| Crystal | Case | Method | Remark | mid-film cation–anion polar displacement (in-plane magnitude) [angstrom] | Magnitude of the out-of-plane cation off-centering relative to the anions at the slab center [angstrom] |
|---|---|---|---|---|---|
| free-standing (100) slab of antipolar orthorhombic (Pbca) HfO₂ with 6 cation layers | indices based on a 10.0 × 5.2 × 5.0 Å unit cell, -1.5% in-plane biaxial strain, no adsorbates | r2SCAN+rVV10 | not checked against measurements | 0.043 | 0.002 |